CaMg3Al8 in P3m1 by r2SCAN -> lattice constant a 5.487 Å, lattice constant c 8.769 Å
AuAsTe in Pnma, neutral Te vacancy, 24-atom cell by r2SCAN -> mean outward shift of the defect site's first shell of neighbours 0.351 Å, largest shift of a host atom 0.667 Å
CoCu3Ni in R3m by PBEsol -> energy of formation 0.1 eV/atom
O3Pb2 (0 0 1) in P21/c, 3.6 Å film by r2SCAN -> surface energy 0.7 J/m2
Co3Pd in P4/mmm, neutral O interstitial (O_{i}), 32-atom cell by BEEF-vdW -> density of states within about 0.4 eV of the Fermi level 1.119 states/eV per atom, spin polarisation near the Fermi level -69.65 %, net spin moment of the cell 44.12 μB, largest spin moment on one atom 1.798 μB
BiSc5Te4 (0 1 0) in Immm, 11.7 Å film by r2SCAN -> surface energy 0.3 J/m2
orthorhombic PdS2 by r2SCAN+rVV10 -> energy of formation -0.4 eV/atom; vs observed: formation enthalpy -81.2 kJ/mol (298 K)
Fe13Ge3 in Pm-3m, Ag substituting for Fe (Ag_{Fe}) (site 2 of 4), 1 in 26 by OFR2 (remark: doubtful: it includes the strain energy of another functional's geometry) -> substitution energy 1.9 eV
BiNaO6Sc2 in R3 by r2SCAN0 -> calculated gap between filled and empty levels 4.284 eV
YNi3Si2 in P63/mmc, La substituting for Y, 25% La by SCAN -> density of states within about 0.4 eV of the Fermi level 0.555 states/eV per atom
MoNbSi (0 0 1) in Pnma, 8.0 Å film by r2SCAN+rVV10 -> work function 4.6 eV
HfZr3WC5 in R3m, Nb substituting for Hf, 1 in 4 by r2SCAN -> lattice constant a 3.266 Å, lattice constant c 39.89 Å, mean distance from the doped site to its 6 nearest neighbours 2.268 Å, change in volume per atom -0.222 %
CaCs2F6Mn in Fm-3m, Cl substituting for F (Cl_{F}), 1 in 18 by DD-r2SCANH -> calculated widest gap near the Fermi level 8.683 eV, calculated gap between filled and empty levels 8.683 eV, net spin moment of the cell 15 μB, largest spin moment on one atom 4.561 μB
Ti8GaC4 in C2/m, Ta substituting for Ti (site 2 of 2), 1 in 16 by r2SCAN -> substitution energy 0.2 eV
Ga3RhSr (1 0 0) in I4mm, 10.8 Å film by r2SCAN -> mean distance to the nearest neighbour 2.621 Å, distance between the film's outermost nuclei 8.807 Å, shortest distance between two atoms 2.435 Å
Ba4O10Sn3 in I4/mmm, In substituting for Sn (In_{Sn}) (site 1 of 2), 1 in 6 by PBEsol -> net spin moment of the cell 0.999 μB, largest spin moment on one atom 0.101 μB
Cl3HMn, Cu substituting for Mn (Cu_{Mn}) in a sheet, 1 in 6 by PBEsol (remark: not the ground state) -> net spin moment of the cell 24 μB, largest spin moment on one atom 4.361 μB
CeGaO3 in Pnma, (100) surface, 8.2 Å film by PBEsol -> net moment 0.2 μB/atom
Cr5W4 (1 0 0) in I4/mmm, 8.9 Å film by HISS -> density of states within about 0.2 eV of the Fermi level 0.471 states/eV per atom
AgCl6FrKSc in F-43m by HSE06 -> volume 29 Å³/atom
AgAsGe2P2 in Cc by r2SCAN -> volume 22 Å³/atom
MoSiZr (1 0 0) in Pnma, 13.9 Å film by r2SCAN -> work function 3.0 eV
Zr6VSb2 in P31m, Pb substituting for Sb, 1 in 6 by LDA (remark: doubtful: it includes the strain energy of another functional's geometry) -> substitution energy 1.1 eV
NpPt3 in P63/mmc, neutral Np vacancy (site 1 of 2), 32-atom cell, Np-rich by r2SCAN (remark: doubtful: it includes the strain energy of another functional's geometry) -> defect formation energy 6.2 eV
BeCuGaSe3 (0 1 0) in Cm, 3.8 Å film by HSE06 -> mean distance to the nearest neighbour 2.218 Å, distance between the film's outermost nuclei 2.458 Å, shortest distance between two atoms 2.136 Å
NiV2F12 in P-1, neutral V vacancy, 45-atom cell by r2SCAN+rVV10 -> largest spin moment on one atom 2.060 μB
Ag2NbPd9 in P4/mmm by PBEsol -> density of states within about 0.4 eV of the Fermi level 0.836 states/eV per atom
As2PPd4SbZr3 in Fmm2 by PBEsol -> mean electron mass 0.33 m_e
Bi2MnTi4 (1 0 0) in I4/mcm, 10.4 Å film by r2SCAN -> net moment 0.1 μB/atom
As2BeK2Rb2 in R-3m by WC (remark: doubtful) -> hole mass (harmonic mean over directions) 1.491 m_e
CoPd5 in Cmmm, (100) surface, 7.6 Å film by HSE03 -> net moment 0.7 μB/atom
Ba2Bi2Sn in C2/m by PBEsol -> energy of formation -0.7 eV/atom